Simulation summary

At the PBE level, the (11-20) surface of PdNi (space group R-3m) (9.4 Å film) shows an average nearest-neighbor distance ⟨dNN⟩ of 2.539 Å, a film thickness t from the outermost nuclear positions of 8.152 Å and a minimum atomic pair distance r_min of 2.443 Å.